Simulation summary

crystal; space group; case; theory; remark; result
dissociative electron capture by BiI to give Bi + I⁻ in the gas phase; -; -; PBE0-D3(BJ)//ωB97X-D3(BJ); not checked against measurements; minimum energy thermochemically required for the reaction at 0 K -0.74 eV
RuBr₂(CO)₃ → RuBr₂(CO)₂ + CO (gas phase); -; -; PBE0-D3(BJ)//ωB97X-D3(BJ); not checked against measurements; dissociation energy at 0 K 1.39 eV
rubidium–lanthanum neutral-atom pair in isolation; -; lowest electronic state found, unrestricted calculation; scalar-relativistic Hartree-Fock; unlike r2SCAN's; "number of spin-up minus spin-down electrons with the atoms 0.9 Å apart 2; number of spin-up minus spin-down electrons with the atoms 1.5 Å apart 4; number of spin-up minus spin-down electrons with the atoms 1.6 Å apart 4"
substrate-free HfO₂ film with a thickness of 5 cation layers, cut parallel to the (111) plane of the polar Pca21 crystal; -; Ps along c, 1 × (NH₂⁻ on the + face, H⁺ on the − face) adsorbed per cell of area 45 Å²; one-shot HSE06 on r2SCAN+rVV10 orbitals and geometries; "not checked against measurements; sensitive to the arrangement of H"; ionisation potential shift relative to the clean slab (measured from the bulk valence band maximum, averaged over the two faces) -0.81 eV
amorphous InGaZnO4 of low density (5.53 g/cm³); -; "In atom (neighbours O at 2.11, 2.12, 2.13 and 2.26 Å; nearest metal In at 3.05 Å; 2.15 Å from the defect) with the most spin in its sphere at an O vacancy (charge +1; the missing O was bonded to 2 In and 1 Ga; nearest metals In at 1.9 Å, In at 2.2 Å, Ga at 2.9 Å, Ga at 3.2 Å and Zn at 3.2 Å)"; r²SCAN; "a learned potential made the glass; this form is never the stable one in HSE06"; "spin-up minus spin-down s-electron count in the atomic PAW sphere 0.082 electrons; p-electron spin moment of the atom within its PAW sphere 0.060 electrons; d spin density integrated over the atom's PAW sphere 0.009 electrons"
[ZrBr(OH)₃(H₂O)₂] in water; -; singlet state, distorted octahedral geometry; ωB97M-V/SMD//B3LYP-D4 with no outer waters; -; "highest occupied orbital eigenvalue εH -9.685 eV; ε_LUMO (orbital may be diffuse) 0.482 eV; continuum solvation energy -171.2 kJ mol⁻¹; dipole magnitude 13.89 D"
a 3-atom Pt cluster on bare NiSi(010), in the setting Pnma, whose b is the shortest axis; -; lowest form found, including any reaction with the surface; RPBE; "the same calculation in r2SCAN+rVV10 missed its lab check; may include a change of the surface itself; it reacts with the surface, and a lower structure may well be missing; the thin slab distorts; the surface is metastable, as it has a lower form"; "binding energy per atom relative to isolated adatoms (positive = bound) 0.12 eV; E/atom above the bulk metal -1.14 eV; Eb/n relative to isolated gas-phase atoms (positive = bound) 5.96 eV"
reaction Ta((CH3)3CN)(N(CH3)2)3(g) + 2/3 Si3H8(g) → TaSi2(s) + CH3C(CH2)CH3(g) + 2 CH3NCH2(g) + 2 HCN(g) + 37/6 H2(g); -; -; r2SCAN+rVV10//rev-vdW-DF2; this method missed its lab check, putting depositions too far uphill; "reaction energy without zero-point or thermal corrections 7.05 eV; reaction Gibbs energy at 200 °C with all gaseous species at partial pressures of 1 bar -0.18 eV; reaction Gibbs energy at 300 °C with all gaseous species at partial pressures of 1 bar -1.44 eV; reaction Gibbs energy at 400 °C with all gaseous species at partial pressures of 1 bar -2.71 eV"
interstitial H near the interface of nitrided SiO2 on 4H-SiC(11-20); -; depth of 1.5 Å in amorphous SiO₂ from interface 2, 1 N neighbor(s) in charge state +1, 1 Si neighbor(s) in charge state -1; HSE; "one site in one model; the defect moves or rebonds away from this site; its depth differs with its charge; this method missed its lab check"; effective electron correlation energy, U_eff, of the defect in charge state 0 -1.93 eV
reaction Al(CH3)3* → Al(CH3)2* + CH3* on Al-terminated θ-CuAl2(001) precovered with 15.7 Al per nm²; -; surface cell area 1.46 nm²; optB88-vdW//rev-vdW-DF2; "the same calculation in rev-vdW-DF2 missed its lab check on clean surfaces' barriers; the surface itself rearranges; an adsorbed state may be short-lived"; activation energy (Ea) relative to the adsorbed reactant state 0.04 eV
Sr:ZrO₂ in the antipolar Pbca phase, 3.12 cation% Sr, with compensating V_O on 1.56% of O sites; -; in-plane cell vectors of the polar phase's (001) plane scaled by -3% biaxial strain, own orientation of lowest energy, one special quasi-random Zr₃₁SrO₆₃ cell; GGA-PBEsol; not checked against measurements; "smallest pseudocubic lattice constant 4.904 Å; middle pseudocubic lattice parameter 5.109 Å; long-axis lattice parameter of the pseudocubic cell 5.309 Å"
amorphous In-Ga-Zn oxide (In:Ga:Zn = 10:1:1); -; "In atom (bonded to 6 O; 3.82 Å from the defect) at an O vacancy holding two H (charge 0; as two H on metals; the missing O was bonded to 3 In and 1 Zn; nearest metals In at 2.1 Å, In at 2.2 Å, Zn at 2.3 Å, In at 3.1 Å and In at 3.2 Å)"; LAK on r2SCAN geometries; "such values missed their lab check, which had only other elements; a learned potential made the glass"; ¹¹⁵In NQCC (C_Q) -224 MHz
Be/O co-substituted B1-AlN (Be on 2.08% of cation sites, O on 2.08% of anion sites); -; zero stress, one Al₄₇BeN₄₇O special quasirandom structure (SQS); r2SCAN+rVV10; -; "Q_Bader(Al), mean 2.55 e; Q_Bader(Be), mean 1.75 e; Q_Bader(N), mean -2.55 e; Q_Bader(O), mean -1.79 e"
step MoO₂F₂* + H* → MoO₂F* + HF* on Mo(110) with a preadsorbed H coverage of 10.7 nm⁻²; -; surface cell area 1.12 nm²; optB88-vdW//rev-vdW-DF2; "the same calculation in rev-vdW-DF2 missed its lab check on clean surfaces' barriers; the barrier may be too high, as the path starts above the reactants' lowest state; only an estimate, as no saddle converged"; ΔE‡ from the separately adsorbed reactants 1.97 eV
inward diffusion of H at the Ni-terminated δ-Ni2Si(100) surface; -; axes b < a < c, 1.9 H atoms/nm², from its most stable site on the surface to that up to 2.15 Å deep; rev-vdW-DF2; not checked against measurements; "overall ΔE‡ (no ZPE correction) 1.00 eV; ZPE correction to Ea -0.03 eV; frequency prefactor evaluated at 300 °C 6.3e+12 s⁻¹"
vitreous Sc₂O₃; -; reaction Sc-O + H2O → Sc-OH + H-O of one molecule with one Sc-O bond, one typical site with d(Sc–O) = 2.31 Å, CN(attacked Sc) = 7 O, CN(leaving O) = 4 Sc, ∠Sc–O–Sc = 90°, 100° and 132° to this bond; PBE0-D3(BJ) on r2SCAN+rVV10 geometries; "barely checked against measurements; a learned potential made the glass; other bonds change too; probably about 0.2 eV too low, to judge by coupled cluster on molecules; the search is unsure in glasses with a metal; a higher saddle may lie on the way"; transition state energy ETS (referenced to the free gas and pristine glass) 1.54 eV
single Li atom on freestanding monolayer 1H-MoS₂ with a top-and-bottom S pair both substituted by O; -; at the saddle point for penetration through the sheet; r2SCAN+rVV10; -; "normal distance to the central plane of the 2D layer 0.00 Å; Bader charge of Li 0.81 e; closest Li–O distance 2.04 Å; closest Li–Mo distance 2.09 Å; closest Li–S distance 2.35 Å; E_def(sheet) 3.42 eV"
α-AlF₃(011̄2) with a single AlF₃ ad-unit; -; "ligand transfer F* + SiCl4 → Cl* + SiFCl3, which hands Cl to the added Al atom (originally bonded to 5 F; already with 2 Cl in place of as many F), 1.92 nm² surface cell"; ωB97M-V//r2SCAN+rVV10; not checked against measurements; adsorption energy E_ads prior to reaction, with negative values for exothermic adsorption -0.70 eV
polar orthorhombic zirconium oxide; -; interstitial K atom (Kᵢ); DD-RSH-CAM; -; "closest potassium–oxygen distance, charge state +1 2.30 Å; closest potassium–oxygen distance, charge state 0 2.30 Å"
quartz (silicon dioxide); No. 154; B on the Si site neighboring an interstitial Cu atom (B_Si–Cuᵢ), charge +1, spin 1/2, about C1 symmetry, nucleus: Si with 4 O at 1.58 to 1.65 Å, 2.78 Å from the atom with the most spin; DD-PBE0 on HSE06 geometries; the isotropic part lacks core polarization; "²⁹Si a_iso 2.55 MHz; anisotropic ²⁹Si hyperfine constant b (A∥ = a + 2b) 0.53 MHz"
elementary step Ti(NH)Cl₂* → TiCl₂* + NH* on TiN(100) with mixed N/Ti termination; -; -; r2SCAN+rVV10//rev-vdW-DF2; this method puts whole depositions too far uphill; surface reaction energy ΔE, each adsorbate in its own cell 1.88 eV
β-Si₃N₄(101̄0) slab, initially clean, following replacement of nitrogen by chlorine (2.3 N nm⁻², 3 Cl for each); -; 1.32 nm² surface cell; RPBE//r2SCAN+rVV10; a rebuilt layer, which a real surface needn't reach; ΔE_vac vs. the unmodified surface (referenced to the potential deep in the slab) 0.18 eV
amorphous indium gallium oxide with an atomic In:Ga ratio of 1:1; -; "Ga atom (neighbours O at 1.89, 1.89, 1.93 and 1.97 Å; H at 1.65 Å; nearest metal Ga at 3.00 Å; 1.65 Å from the defect) at interstitial H (charge -1; as H on metal; nearest metals Ga at 1.7 Å, Ga at 2.2 Å, In at 2.3 Å, In at 2.9 Å and Ga at 3.1 Å)"; LAK ΔSCF on r2SCAN geometries; "not checked against measurements; a learned potential made the glass; usually not the lowest form at this charge; includes a lasting rearrangement of the glass; without the cell's charged background, about 0.2 eV higher per unit of positive charge"; Ga 2p core-level shift (CLS) from the mean Ga binding energy in the pristine film -0.63 eV
bare Cu(111); -; "surface Cu atom (bonded to 9 Cu, and to Cl of the adsorbate; level with the adsorbate-free surface's top heavy atom; one of 8 alike) beside reacted PCl3 (split into P (on Cu) and 3 × Cl (on Cu)), coverage 1.14 per nm²"; r2SCAN ΔSCF on r2SCAN+rVV10 geometries; "its lab check passed, but had no case like this; other products may be lower"; "Cu 2p3/2 binding energy (referenced to the Fermi level, calibrated to one measured line) 932.59 eV; Cu 2p3/2 chemical shift referenced to the substrate's own Cu 2p3/2 line -0.22 eV; Cu 2p3/2 initial-state shift vs. the substrate line -0.37 eV; final-state contribution to the Cu 2p3/2 core-level shift relative to the substrate peak 0.15 eV"
diamond cubic elemental silicon; No. 227; single vacancy neighboring an interstitial O atom (V_Si–Oᵢ), charge -1, spin 1/2, about C2v symmetry, nucleus: Si with 4 Si at 2.36 to 2.37 Å, 3.97 Å from the atom with the most spin, mean of 2 alike; PBEsol on HSE06 geometries; -; N↑ − N↓ in the atom's Voronoi cell 0.022 electrons
a single Rh adatom on Rh(111) under 3% of biaxial tension; -; -; transition-state theory on r2SCAN+rVV10 with PBEsol's prefactor; "not checked against measurements; functionals disagree on its spin; the slab's magnetism may be an artefact"; "site-to-site jump frequency per path along the easiest direction at 25 °C 5e+08 s⁻¹; site-to-site jump frequency per path along the easiest direction at 100 °C 3e+09 s⁻¹; site-to-site jump frequency per path along the easiest direction at 250 °C 2.3e+10 s⁻¹; site-to-site jump frequency per path along the easiest direction at 400 °C 6.9e+10 s⁻¹"
oxidation of the Ge–H bond in GeH₃-H by peracetic acid in aqueous solution; -; extra explicit H2O: 3, etchant: 1 mol/L, mechanism: one-step oxidation; LC-ωPBE-D3(BJ)/SMD//B3LYP-D4; "this method missed its lab check; the change with temperature is unreliable; B3LYP-D4 and ωB97M-V disagree, so the saddle may be misplaced; ωB97M-V's barriers for Ge and SiGe are far above those from measured etch rates"; log10(k_Eyring/s⁻¹) per bond at 80 °C with 1 mol/L etchant -11.4
Ga₂O₃ (bulk); C2/m; etch reaction 1/2 Ga2O3(s) + 3 CF3COOH(g) → Ga(CF3COO)3(g) + 1.5 H2O(g); rev-vdW-DF2//r2SCAN+rVV10; only r2SCAN+rVV10 has a lab check's verdict; overall reaction energy per atom removed 0.55 eV
gas-phase ion-pair dissociation e⁻ + SiI₃ → SiI₂⁺ + I⁻ + e⁻; -; -; PBE0-D3(BJ)//ωB97X-D3(BJ); not checked against measurements; minimum energy thermochemically required for the reaction at 0 K 7.37 eV
the gas-phase dissociative ionization e⁻ + NbOCl → NbO + Cl⁺ + 2 e⁻; -; -; r2SCAN-D4//ωB97X-D3(BJ); not checked against measurements; minimum energy thermochemically required for the reaction at 0 K 17.55 eV
[Zr(H₃SiO₄)(OH)₄(H₂O)]⁻(aq); -; "distorted octahedral, singlet, ligand bound by 1 O, protonated at O ×3; ligand, in any protonation state: silicate"; B3LYP-D4/C-PCM with no outer waters; -; "Zr-O(ligand) coordination bond length 2.100 Å; shortest Zr–O(hydroxide) distance 2.027 Å; maximum Zr–O bond length to a hydroxide ligand 2.126 Å; r(Zr–O_water) 2.460 Å"
aqueous cleavage of the Si-C bond of Si(OH)3-CH2Cl (a cluster model of a low-k film, as made or after a plasma) by HF; -; 3 additional explicit water molecules, 1 M etchant, associative mechanism; ωB97M-V/C-PCM//B3LYP-D4; this method missed its lab check; "ΔG‡ at 25 °C (maximum rise in G from the reactants or any prior minimum) 150.4 kJ mol⁻¹; log10(k_Eyring/s⁻¹) per bond at 25 °C with 1 mol/L etchant -13.6"